Calculated properties

formula; symmetry; case; theory; remark; result; measured
Al4Co2NiPt; P4/mmm; -; revTPSS; -; computed Eg 0.00 eV; -
monoclinic NiP2; -; +0.8% biaxial strain in the (100) plane; PBEsol; doubtful: the k-points may have missed a band edge, or a crossing of bands; harmonic average of the effective mass of holes over crystal directions 0.273 mₑ; -
BLaPt2; P6222; +4.5% biaxial strain in the (0001) plane; PBEsol; -; computed Eg 0.00 eV; -
CaCl4Mg; C2/m; +2% uniaxial strain along [010], other dimensions held; r2SCAN0; -; computed Eg 7.53 eV; -
LaYV2O6; Pmn21; +3% shear strain between [001] and [100]; PBEsol; -; computed Eg 0.00 eV; -
FeNiB2; Amm2; -2.4% uniaxial strain along [010]; LDA; -; mean atomic volume 7.5 A^3/atom; -
rutile HfO2; P42/mnm; -; LDA; -; computed smallest direct gap 3.684 eV; HfO2 (phase not stated): smallest direct gap = 5.9 eV
CoAg; P3m1; -1.5% biaxial strain in the (0001) plane; PBEsol; -; ε⊥ (normal to the (0001) plane) 1.188 %; -
AlCuO8W2; P2; -; PBE; doubtful; harmonic average of the effective mass of holes over crystal directions 1.958 mₑ; -
I8Li6Mg; Fm-3m; -; PET-MAD-S 1.6 (machine-learned potential); -; ΔHf -1.49 eV atom⁻¹; -
NbW3S7Se; P3m1; -; GFN1-xTB (tight binding); -; "DOS within ~0.4 eV of EF 0.248 states/eV per atom; polycrystalline shear modulus in the Voigt-Reuss-Hill approximation 27.55 GPa; E_VRH 71.57 GPa; elastic stiffness c11 178.0 GPa; elastic stiffness c12 37.72 GPa; elastic stiffness c13 13.78 GPa"; -
KLiNb2O6; R3m; R3m order with 40% unlike pairs; r²SCAN; -; mean atomic volume 15.6 A^3/atom; -